Calculations on an O atom (bonded to 4 Zn; 3.87 Å from the defect) at interstitial H (charge +1; as a hydroxyl; nearest metals Zn at 2.3 Å, Zn at 2.4 Å, In at 2.6 Å, In at 2.8 Å and In at 2.9 Å) in amorphous oxide of In and Zn in the atomic ratio 1:3 with r2SCAN (remark: not checked against measurements; a learned potential made the glass; without the cell's charged background, about 0.2 eV higher per unit of positive charge; with the core hole its sign may differ) yield an O 1s binding energy shift without final-state effects, relative to the O average in the defect-free film of 0.28 eV and an O 1s BE shift (initial state only, same atom, defective minus pristine) of 0.26 eV.